Calculated properties

At the r2SCAN+rVV10, from the Fermi surface level, TaSe3 (#11) shows an average plasma frequency of 1.07 eV.

At the r²SCAN level, RbCuPdSe5 (P21/m) shows a mean atomic volume of 26 Å³ per atom.

According to PBE0, chalcopyrite NaPN2 (#122) has a magnetic moment per atom of 0.0 μB per atom.

At the PBEsol level, Li3Ge (#225) (wavelength: 633, thickness: 10) shows a polarised reflectance contrast ΔR at 633 nm of 0 points.

According to r²SCAN, AlAuSe2 (#72) has a D_calc of 6.23 g cm⁻³ and an E_coh of 3.70 eV per atom.

According to PBEsol, CsAuZn (P4/nmm) has a phonon-limited resistivity along the most conductive direction at 300 K of 25.58 μΩ-cm, a ρ_max/ρ_min over crystal directions of 8.51 and a ρ(300 K) for 8 nm × 8 nm wire of 45.6 μΩ-cm.

At the r2SCAN+U level, GaCoO3 (#148) shows an E_form of -1.6 eV per atom.

At the r2SCAN+rVV10, from the optical spectrum level, BiSnK2 (#123) shows a free-carrier plasma frequency ωp of 5.99 eV.

At the r²SCAN level, Ra2IBrF2 (#11) shows a mean atomic volume of 30 Å³ per atom.

At the strained cells' stresses (r2SCAN+D4) level, Bi2S3 (#166) (temperature: 300, bands: hse06, carriers: electrons, doping: 19) shows a longitudinal elastic constant supplied to AMSET of 59 GPa.

According to r²SCAN, NaSi2BO6 (I41/a) (remark: without LO-TO splitting) has a maximum zone-center phonon frequency (no LO-TO splitting) of 1193 cm⁻¹.

According to r²SCAN, Al4Au4Na (#97) has a frequency of the highest optical mode at q = 0 neglecting LO–TO splitting of 388 cm⁻¹, a lowest optic-mode frequency ω_opt,min of 38 cm⁻¹ and a ν(Na) for oscillation in unison with its own images of 82 cm⁻¹.

At the r2SCAN+rVV10 level, AgNbCl6 (C2) (orbitals: Ag Cl Nb) shows a computed band gap of the free-standing monolayer of 1.50 eV.

According to HSE06+D3, Al2CaSe4 (#166) has a magnetic moment per atom of 0.0 μB per atom.

At the r²SCAN level, NbUCsO6 (#14) shows a magnetic moment per atom of 0.0 μB per atom.

According to r2SCAN+rVV10, RbWCl6 (R-3) has a mean atomic volume of 26 Å³ per atom.

At the r²SCAN level, Si3O4NCl (#8) shows a D_calc of 2.70 g cm⁻³, an energy relative to competing phases of 32 meV/atom and an E_coh of 5.93 eV per atom.

According to Boltzmann equation in PET-MAD, on a structure that the potential relaxed and DFT didn't, ScBiS3 (#148) (temperature: 300) has a coherence fraction κC/κL at 300 K (MLIP, BTE) of 12 %, a relative contribution of four-phonon processes to the scattering of heat-carrying modes at 300 K, from the Boltzmann transport equation with a machine-learned potential of 8 % and a phonon mean-free-path at a normalised accumulated thermal conductivity of 0.5 at 300 K (Peierls–Boltzmann equation, ML interatomic potential) of 30.1 nm.

At the r²SCAN level, Ga2NiPa (#63) shows a D_calc of 10.44 g cm⁻³, an energy relative to competing phases of 76 meV/atom, an E_coh of 4.61 eV per atom and a DOS at EF of 0.88 per eV per atom.

According to r2SCAN+rVV10, NaSn2As2 (R-3m) has an E_form of -0.3 eV per atom.

According to r2SCAN, of the electrons alone, at long wavelengths, Ag2BaSiSe4 (#121) has a double refraction of 0.242 and an index of refraction of 2.577.

At the time-dependent LDA level, Mo6C2H (#162) shows an energy loss at the strongest EEL peak by time-dependent density functional theory of 24.9 eV.

According to Boltzmann equation in PET-MAD, on a structure that the potential relaxed and DFT didn't, NbCuS2 (#160) (temperature: 300) has a coherence fraction κC/κL at 300 K (MLIP, BTE) of 3 %, a relative contribution of four-phonon processes to the scattering of heat-carrying modes at 300 K, from the Boltzmann transport equation with a machine-learned potential of 17 % and a phonon mean-free-path at a normalised accumulated thermal conductivity of 0.5 at 300 K (Peierls–Boltzmann equation, ML interatomic potential) of 134.2 nm.

According to r²SCAN, OsReHf (#74) has a magnetic moment per atom of 0.0 μB per atom.